Simulation summary

- Nb2NiO6 in P-1, No. 2: r2SCAN+U modulus of elasticity in shear 52.2 GPa, Young's modulus (Y) 133 GPa, Poisson's ratio 0.27, theoretical density 5.06 g/cm³, modulus of hydrostatic compression 96.2 GPa, universal anisotropy factor AU 0.13
- wurtzite GaSb in P63mc: r2SCAN+rVV10 electron effective mass 0.12 mₑ [observed: GaSb (F-43m): electron mass 0.042 m_e (averaged)]
- MnGe in P63/mmc, No. 194: DFT (r2SCAN) unsigned quadrupole coupling constant (QCC) of Ge 8.41 MHz, highest Ge NQR frequency 1.40 MHz
- Tl2SiS3 in C2/m, No. 12: r2SCAN+rVV10 shifted to the HSE06 gap refractive index in the long-wavelength limit 2.56, electronic part of the relative permittivity (εel) 6.56, RI at 589 nm 2.78, Δn(λ → ∞) 0.194, Δn at 589 nm 0.265, energy at which direct absorption first reaches 1 per micrometre 2.63 eV
- C19H11Br2NO in P-1, No. 2: r2SCAN+rVV10 mh* (14° from b*) 2.8 mₑ, hole effective mass at 18° from [111] 5.1 mₑ, hole effective mass at 14° from [10−1] 20 mₑ
- ZnNi2Ca2 in C2/c, No. 15: DFT (r2SCAN) partial DOS of Ca 3d states at EF per eV and Ca atom 0.28, partial DOS of Ni 3d states at EF per eV and Ni atom 0.39, partial DOS of Zn 3d states at EF per eV and Zn atom 0.010
- NH4NaS in R-3m: r2SCAN+rVV10 unsigned quadrupole coupling constant (QCC) of N 0.430 MHz, highest N NQR frequency 0.323 MHz, S-site Vzz 0.45 ×10²¹ V/m², EFG asymmetry parameter η at the S site 0.00, unsigned quadrupole coupling constant (QCC) of S 0.754 MHz, highest S NQR frequency 0.377 MHz
- Pa2Mn3O8 in C2/m, No. 12: r2SCAN+U shifted to the HSE06 gap principal refractive index at 589 nm (axis inclined 10° to c) 2.26, index of refraction along b at a wavelength of 589 nm 2.28, refractive index at 589 nm nearly normal to the bc plane 2.35